Compound, Space group, Method, Result
PdSc3Si2, Pnma, r2SCAN, per-atom electron population of the occupied Sc(3d) states 1.8; mean energy of the filled scandium 3d states measured from the Fermi level -1.92 eV; per-atom electron population of the occupied Pd(4d) states 9.2; mean energy of the filled palladium 4d states measured from the Fermi level -4.19 eV; per-atom electron population of the occupied Si(3p) states 3.4; mean energy of the filled silicon 3p states measured from the Fermi level -2.51 eV
TaScS4, C2/m, r²SCAN+rVV10, enthalpy of formation -1.53 eV/atom
CuRuNiSi, F-43m, r2SCAN, average volume per atom 11.7 Å³ per atom
AgRhYCa, P4mm, r2SCAN, electric field gradient V_zz at Rh 0.72 ×10²¹ V/m²; asymmetry parameter η of the Rh EFG tensor 0.00
AgCuBa2As2, P-6m2, r²SCAN+rVV10, enthalpy of formation -0.91 eV/atom
Au3CsS2, P-3m1, r²SCAN + spin-orbit coupling, spin-splitting energy ΔE (VB) 0.00 meV; valence-band linear Rashba/Dresselhaus spin-splitting coefficient 0.00 eV Å; spin splitting of the conduction band 0.00 meV; spin-splitting coefficient α_CB 0.00 eV Å
RhSc6Se2, P-62m, r2SCAN, enthalpy of formation -0.99 eV/atom
CdK3Rb3Br8, R-3m, r²SCAN+rVV10, average Bader volume per Rb atom 28.8 Å³; average Bader volume per K atom 22.1 Å³; average Bader volume per Cd atom 17.6 Å³; average Bader volume per Br atom 43.7 Å³